Computed values

vdW-DF predicts that Cd₂BiSbAs₂O₁₀ (space group P1) (remark: doubtful: it includes the strain energy of another functional's geometry) has a mixing energy relative to CdBiAsO₅ and CdSbAsO₅ in the P1̄ structure of -1.928 meV per atom.